compound, symmetry, case, theory, remark, result
surface reaction CCOH_ads → CCO_ads + H_ads on single-crystal Ir(100), -, -, rev-vdW-DF2, not checked against measurements, reaction energy (each species adsorbed separately) -0.44 eV
clean (010) surface of β-Ga2O3, -, "Cl atom (bonded to 2 Ga of the surface) of reacted SiHCl3 (split into Cl2HSi (on Ga and O) and Cl (on Ga)), at a coverage of 0.73/nm²", r2SCAN ΔSCF on r2SCAN+rVV10 geometries, "not checked against measurements; the surface is metastable, as it has a lower form; other products may be lower", core-level Cl 2p3/2 binding-energy shift (relative to Cl bonded to Si in gaseous SiHCl3) -1.13 eV; initial-state part of the Cl 2p3/2 shift (relative to Cl bonded to Si in gaseous SiHCl3) 0.54 eV; final-state (screening) part of the Cl 2p3/2 shift (relative to Cl bonded to Si in gaseous SiHCl3) -1.67 eV
HCHO* → HCO* + H* on Ru(0001) precovered with 2.0 CH2CHCHCH2/nm², -, supercell area of 1.02 nm², RPBE//rev-vdW-DF2, -, "activation barrier from the adsorbed reactant 0.25 eV; energy of the transition state less that on the clean surface, both relative to the gas 0.13 eV"
cubic C, Fd-3m, "Sb_C, charge 0, spin 1/2, about C3v symmetry, nucleus: C with 3 C at 1.51 Å and 1 Sb at 1.89 Å, 1.89 Å from the atom with the most spin", HSE06 hybrid DFT, the cell is far too small for this state, isotropic ¹³C hyperfine coupling a 45.7 MHz; axial ¹³C hyperfine coupling b (A∥ = a + 2b) 0.83 MHz; net spin on the atom (in its Voronoi cell) 0.015 electrons; net s spin on the atom (in its PAW sphere) 0.006 electrons; net p spin on the atom (in its PAW sphere) 0.005 electrons
amorphous Ga-Zn-O with Ga:Zn = 1:2, -, "O atom (bonded to 1 Ga and 3 Zn; 3.38 Å from the defect) at interstitial H (charge -1; as a hydroxyl; nearest metals Ga at 2.3 Å, Zn at 2.4 Å, Ga at 2.6 Å, Ga at 2.7 Å and Zn at 2.8 Å)", r2SCAN meta-GGA, "not checked against measurements; a learned potential made the glass; it may ionize in a larger cell; metals trap two of the electrons, and in HSE06 such forms are almost never as stable as charge +1; without the cell's charged background, about 0.2 eV higher per unit of positive charge; with the core hole its sign may differ", initial-state O 1s binding-energy shift (relative to its element's mean in the defect-free film) 0.39 eV; initial-state O 1s binding-energy shift (relative to the same atom without the defect) 0.03 eV
RhSi, Pnma, "Br migration by the interstitial mechanism, at rest Br takes a site of Si and pushes that atom out", PBEsol on rescaled r2SCAN geometries, "not checked against measurements; the lowest interstitial has a host atom off its site, which may take a high barrier to reach; the small cell strains the interstitial, raising its energy; the small cell strains the saddle, raising its energy; a lower path may have been missed", migration barrier for diffusion in three dimensions (without zero-point energy) 2.27 eV; migration barrier for diffusion in three dimensions (with zero-point energy from r2SCAN) 2.27 eV
WF6 adsorbed on α-quartz SiO2(0001) with 9.7 F per nm², -, "coverage 0.70 per nm², intact", r2SCAN+rVV10, -, shortest nonbonded distance from adsorbate W to surface F 3.49 Å; largest change in W-F bond length on adsorption 0.005 Å
non-crystalline In–Ga–Zn oxide with [In]:[Ga]:[Zn] = 1:1:4, -, "O atom (bonded to 1 Ga and 2 Zn; to 1 In, 1 Ga and 2 Zn without the defect; 3.46 Å from the defect) at an O vacancy (charge +2; the missing O was bonded to 1 In, 1 Ga and 2 Zn; nearest metals Zn at 2.1 Å, Zn at 2.3 Å, Ga at 2.3 Å, In at 2.6 Å and Ga at 2.9 Å)", r2SCAN meta-GGA, "not checked against measurements; a learned potential made the glass; without the cell's charged background, about 0.2 eV higher per unit of positive charge; with the core hole its sign may differ", initial-state O 1s binding-energy shift (relative to its element's mean in the defect-free film) 0.24 eV; initial-state O 1s binding-energy shift (relative to the same atom without the defect) -0.07 eV